First-principles data

Compound; Space group; System; Functional; Remark; γ_surf [J/m2]; experimental value
tetragonal WSi2 (001) surface; -; 3.9 Å thick film; PBE; doubtful: it includes the strain energy of another functional's geometry; 2.4; -
Al1 As3 Ga1 In1 (010) surface; Imm2; 8.3 Å thick film; PBE; -; 0.5; -
A-type Y2O3 (0001) surface; -; 11.6 Å thick film; PBEsol; -; 0.9; Y2O3 (cubic, Ia-3): mean surface energy 1.66 J/m² (surface enthalpy)
Ir1 Sb1 Te1 (100) surface; Pca21; 12.8 Å thick film; PBE; doubtful: it includes the strain energy of another functional's geometry; 1.0; -
Ga1 In1 N1 Sb1 (11-20) surface; P3m1; 7.8 Å thick film; r²SCAN; doubtful: it includes the strain energy of another functional's geometry; 0.2; -
TaNb3O8; Cmmm; (100) surface, 6.9 Å film; PBEsol; -; 0.9; -
NaCl-type SnTe (001) surface; -; 9.6 Å thick film; LDA; -; 0.3; -
rocksalt BaSe (001) surface; -; 6.6 Å thick film; PBEsol; -; 0.3; -
rutile VO2 (100) surface; -; 4.6 Å thick film; PET-OMat-S (machine-learned potential); -; 1.0; -
Si4 V1 W1 (110) surface; C2/m; 11.9 Å thick film; SevenNet-l3i5 (machine-learned potential); -; 1.8; -
Au5 Cu1 Sn6 (10-10) surface; P-3m1; 7.5 Å thick film; PBE+D3(BJ); doubtful: it includes the strain energy of another functional's geometry; 1.0; -
Ni1 Ru1 Si2 (100) surface; P21; 9.1 Å thick film; PBEsol; -; 2.8; -
hcp Co (0001) surface; -; 4.0 Å thick film; PBEsol; -; 2.5; Co (β (HCP), P63/mmc): mean surface energy 2.1 J/m²
chalcopyrite CuInSe2 (110) surface; I-42d; 4.1 Å thick film; r²SCAN; -; 0.4; -
CdSn2O3; C2/m; (100) surface, 13.7 Å film; r²SCAN; -; 0.6; -
FeB-type TiSi (010) surface; Pnma; 3.6 Å thick film; PET-MAD-S 1.6 (machine-learned potential); -; 2.0; -